DFT results

With r2SCAN+rVV10, we obtain for the short-circuited Cu(111)/Pca2_1-Hf0.5Zr0.5O2(001)/Cu(111) heterostructure (8 cation planes thick, ordered alloy, fcc Cu strained to fit the film, abrupt single-domain model, polarization counted from cubic fluorite, polarized from bottom to top, with one O moved from the film's outermost layer into the electrode at the bottom interface, one per 79 Å², neutral cell, planes counted from the interface that the polarization points away from) (remark: not checked against measurements; the moved atom left the layer that it was put in) a layer-projected DOS at the Fermi energy, cation layer 7 of 0.0052 per eV per cation and a layer-projected DOS at the Fermi energy, cation layer 8 of 0.096 per eV per cation.

Calculations on a capacitor stack at 0 V (film: wurtzite AlN (0001), both electrodes: Ru (0001)) (8 cation planes thick, hcp Ru strained to fit the film, abrupt single-domain model, with 1/3 H added for each outermost cation at its top interface, polarized toward the top interface, planes counted from the interface that the polarization points away from) with r2SCAN+rVV10 (remark: not checked against measurements) yield a layer-projected DOS at the Fermi energy, cation layer 7 of 0.0043 per eV per cation and a layer-projected DOS at the Fermi energy, cation layer 8 of 0.015 per eV per cation.

With r2SCAN+rVV10, we obtain for the NiSi2/Al0.67Sc0.33N/NiSi2 stack in short circuit ((0001)-oriented wurtzite film, Si-terminated (111) electrodes) (8 cation planes thick, ordered alloy with zigzag chains of the rarer cation, fluorite-type NiSi2 strained to fit the film, abrupt single-domain model, polarized from bottom to top, with one N vacancy in the outermost layer at the top interface, one per 83 Å², neutral cell, planes counted from the interface that the polarization points away from) (remark: not checked against measurements) a layer-projected DOS at the Fermi energy, cation layer 7 of 0.0088 per eV per cation and a layer-projected DOS at the Fermi energy, cation layer 8 of 0.045 per eV per cation.

Calculations on a short-circuited RhAl(110)/wurtzite AlN(0001)/RhAl(110) capacitor (8 cation planes thick, CsCl-type RhAl strained to fit the film, abrupt single-domain model, polarized from bottom to top, with one N vacancy in the outermost layer at the bottom interface, one per 83 Å², neutral cell, planes counted from the interface that the polarization points away from) with r2SCAN+rVV10 (remark: not checked against measurements; the electrode is strained by up to 6.4%; an electrode reconstructed) yield a layer-projected DOS at the Fermi energy, cation layer 7 of 0.0043 per eV per cation and a layer-projected DOS at the Fermi energy, cation layer 8 of 0.016 per eV per cation.

Calculations on a tetragonal PbZr0.5Ti0.5O3(001) thin film (space group P4mm) with silver (001) top and bottom electrodes shorted together (16 cation planes thick, ending in (Zr,Ti)O2 below and PbO above, ordered alloy, fcc Ag strained to fit the film, single domain, polarized toward the top interface, planes counted from the interface that the polarization points away from) with r2SCAN+rVV10 (remark: not checked against measurements) yield a layer-projected DOS at the Fermi energy, cation layer 7 of 1.7e-06 per eV per cation, a layer-projected DOS at the Fermi energy, cation layer 8 of 5.5e-08 per eV per cation, a layer-projected DOS at the Fermi energy, cation layer 9 of 1.4e-06 per eV per cation, a layer-projected DOS at the Fermi energy, cation layer 10 of 7.5e-07 per eV per cation, a layer-projected DOS at the Fermi energy, cation layer 11 of 2.2e-05 per eV per cation and a layer-projected DOS at the Fermi energy, cation layer 12 of 4.6e-05 per eV per cation.

With r2SCAN+rVV10, we obtain for the TiN/ZnO/TiN stack in short circuit ((0001)-oriented wurtzite film, N-terminated (111) electrodes) (8 cation planes thick, rock-salt TiN strained to fit the film, single domain, planes counted from the interface that the polarization points away from) (remark: not checked against measurements; an electrode reconstructed; an interface reacted) a layer-projected DOS at the Fermi energy, cation layer 7 of 0.0014 per eV per cation and a layer-projected DOS at the Fermi energy, cation layer 8 of 0.0097 per eV per cation.

With r2SCAN+rVV10, we obtain for a shorted capacitor of polar (Pca21) Hf0.5Zr0.5O2 (111) between Pt(111) electrodes (10 cation planes thick, ordered alloy, fcc Pt strained to fit the film, abrupt single-domain model, polarization counted from cubic fluorite, planes counted from the interface that the polarization points away from) (remark: not checked against measurements; an electrode reconstructed) a layer-projected DOS at the Fermi energy, cation layer 7 of 5.6e-06 per eV per cation, a layer-projected DOS at the Fermi energy, cation layer 8 of 0.00012 per eV per cation, a layer-projected DOS at the Fermi energy, cation layer 9 of 0.0023 per eV per cation and a layer-projected DOS at the Fermi energy, cation layer 10 of 0.038 per eV per cation.

With r2SCAN+rVV10, we obtain for a shorted capacitor of wurtzite Al0.67Sc0.33N (0001) between Ru(0001) electrodes (8 cation planes thick, ordered alloy with zigzag chains of the rarer cation, hcp Ru strained to fit the film, abrupt single-domain model, polarized from bottom to top, with one N moved from the film's outermost layer into the electrode at the bottom interface, one per 83 Å², neutral cell, planes counted from the interface that the polarization points away from) (remark: not checked against measurements) a layer-projected DOS at the Fermi energy, cation layer 7 of 0.014 per eV per cation and a layer-projected DOS at the Fermi energy, cation layer 8 of 0.052 per eV per cation.